DFT results

## SrSc2O4 (strontium scandate) [Ama2, no. 40], biaxially strained by +1% in the (010) plane, cell otherwise fixed
DFT (r2SCAN) results
elastic strain energy: 1.357 meV atom⁻¹
mean in-plane stress (negative in compression): 1.254 GPa